r2SCAN, harmonic run on hexagonal Mg₃BN₃ finished: r2SCAN frequency of the lowest optical mode at Γ (negative values denote imaginary frequencies) = 53 cm^-1, ω_max(Γ) (r2SCAN, no LO-TO splitting) = 1848 cm^-1, minimum r2SCAN phonon frequency at cell-doubling zone-boundary points (negative if imaginary) = 28 cm^-1, r2SCAN most negative phonon frequency (0 if no imaginary modes) = -66 cm^-1, highest lattice vibrational frequency from the r2SCAN meta-GGA = 1848 cm^-1
TASK run on RaBa3Ta2O9 (space group P3) finished: computed bandgap = 4.91 eV